Calculated properties

[SCAN+rVV10] Mo₄SSe₅Te₂ in P3m1, No. 156, neutral tellurium vacancy (V_{Te}) (site 2 of 2), 36-atom cell: computed gap between filled and empty levels = 0.000 eV
[hybrid DFT (HSE06)] YSc₆InSiN₇ in P1̄, No. 2, middle pair: computed gap between filled and empty levels = 0.000 eV
[r²SCAN+rVV10] RaCdSbF in P4/nmm, No. 129, neutral cadmium on the antimony site (Cd_{Sb}), 32-atom cell: computed gap between filled and empty levels = 0.000 eV
[vdW-DF-C09] W₄Se₅Te₃ in P3m1, No. 156, phosphorus replacing selenium (P_{Se}) (site 3 of 5), 20% P: computed gap between filled and empty levels = 0.000 eV
[rSCAN] SnSi₃ in P4̄m2, No. 115, neutral silicon vacancy (V_{Si}) (next to 2 Si and 2 Sn), 32-atom cell: computed gap between filled and empty levels = 0.121 eV
[hybrid DFT (HSE06)] ScNi₂B in P3₂12, No. 153, cobalt replacing nickel (Co_{Ni}), 1 in 18: computed gap between filled and empty levels = 0.000 eV
[r²SCAN+rVV10] In2Ga5PAs6 in Cm, Ge substituting for As (site 1 of 6), 1 in 18: computed gap between filled and empty levels = 0.000 eV
[DFT-LDA] Hg₁₀SSeTe₈ in P1, No. 1, antimony replacing tellurium (Sb_{Te}) (site 7 of 8), 1 in 16: computed gap between filled and empty levels = 0.000 eV
[DD-r²SCANH] Ti₃SiO₈ in Pm, No. 6, neutral native silicon interstitial (Siᵢ), 24-atom cell: computed gap between filled and empty levels = 2.368 eV
[r²SCAN+SOC] Si₁₁C in Pmm2, No. 25, tin replacing silicon (Sn_{Si}) (site 5 of 7), 1 in 44: computed gap between filled and empty levels = 0.000 eV
[DFT (PBEsol)] Na₂MnTeO₆ in R3, No. 146, chromium replacing manganese (Cr_{Mn}), 1 in 4: computed gap between filled and empty levels = 0.000 eV
[MS2] Pb3SnSSe3 in Pmm2, neutral Se vacancy (site 3 of 3), 32-atom cell: computed gap between filled and empty levels = 0.058 eV
[DFT (PBEsol)] Cd6Zn2Se5Te3 in P3m1: computed gap between filled and empty levels = 0.023 eV
[WC] pyrite-type palladium pernitride, cadmium replacing palladium (Cd_{Pd}), 25% Cd: computed gap between filled and empty levels = 0.000 eV
[hybrid DFT (HSE06)] zinc-blende HgSe in F-43m, Ir substituting for Hg, 1 in 16 (remark: doubtful: the moment doesn't fit the electron count, so bands are partly filled on this k-mesh): computed gap between filled and empty levels = 0.000 eV, net spin moment of the cell = 2.75 μB, largest spin moment on one atom = 1.536 μB
[r²SCAN+SOC] chalcopyrite zinc germanium arsenide in I4̄2d, No. 122, nickel replacing zinc (Ni_{Zn}), 25% Ni: computed gap between filled and empty levels = 0.000 eV